{"formula": "BaSnS2", "sg": "P21/c", "xc": "PBEsol, harmonic", "lowest Γ-point optical phonon frequency (PBEsol, negative if imaginary) [cm-1]": 23, "ω_max(Γ) (PBEsol, no NAC) [cm-1]": 276, "min ω_ph(q) over cell-doubling q (PBEsol, < 0 if imaginary) [cm-1]": 16, "most negative imaginary-mode wavenumber calculated with the PBEsol functional (0 if none) [cm-1]": 0, "ω_max (PBEsol phonons) [cm-1]": 292, "centroid of the PBEsol phonon density of states [cm-1]": 144}